Calculated properties

compound & system & theory & remark & Et − Ev (0/-1), a-In2O3 [eV] \\
\hline
Zn_In point defect close to the interface of amorphous HfO2 on amorphous In2O3 & depth in a-In2O3 = 3.1 Å, relative to interface 1 & HSE06 & one site in one model; a metastable level; the glass itself may hold the carrier; includes a wider rearrangement of the stack; this method missed its lab check & 0.92 \\